Within DFT-HSE06, a (001) slab of Pb₄SSe₃ [P2₁/m, No. 11] (12.1 Å thick layer) is found to have a surface energy σ of 0.13 J/m2.
A (010) slab of TaRu₃Co₂Al₄ [Amm2, No. 38] (8.4 Å thick layer) was studied in DFT-r2SCAN (remark: doubtful), where its surface energy σ equals 2.39 J/m2.
A (110) slab of Ta₄Ru₅Zn [P4/mmm, No. 123] (4.5 Å thick layer) was studied in PET-OMat-S (machine-learned potential), where its surface energy σ equals 2.07 J/m2.
A (0001) slab of Fe₇Ni₂ [P3̄m1, No. 164] (7.3 Å thick layer) was studied in DFT-PBEsol, where its surface energy σ equals 3.08 J/m2.
Within DFT-HSE06, a (010) slab of BaZnGa [Pnma, No. 62] (9.7 Å thick layer) (remark: doubtful: it includes the strain energy of another functional's geometry) is found to have a surface energy σ of 0.46 J/m2.
Within PET-OMat-S (machine-learned potential), a (110) slab of Mg₃HfPd₄ [P4/mmm, No. 123] (4.6 Å thick layer) is found to have a surface energy σ of 1.11 J/m2.
A (100) slab of Mn₃Al₂B₂ [Cmmm, No. 65] (7.1 Å thick layer) was studied in PET-OMat-S (machine-learned potential), where its surface energy σ equals 2.63 J/m2.
Within DFT-PBEsol, a (100) slab of Ru₅Pt₄ [I4/mmm, No. 139] (8.1 Å thick layer) is found to have a surface energy σ of 2.99 J/m2.
The (311) surface of L12 Fe3Ga [Pm-3m] (4.3 Å film) was studied in PET-OMat-S (machine-learned potential), where its surface energy σ equals 1.99 J/m2.
Within DFT-r2SCAN, a (110) slab of Cd₂SPo [I4̄2d, No. 122] (6.7 Å thick layer) is found to have a surface energy σ of 0.32 J/m2.
Within r2SCAN+SOC, a (010) slab of Mo₃GeSi₅ [Imm2, No. 44] (9.6 Å thick layer) is found to have a surface energy σ of 2.89 J/m2.
Within r2SCAN+SOC, a (100) slab of HfZrCN [I4̄m2, No. 119] (4.6 Å thick layer) (remark: doubtful: it includes the strain energy of another functional's geometry) is found to have a surface energy σ of 1.80 J/m2.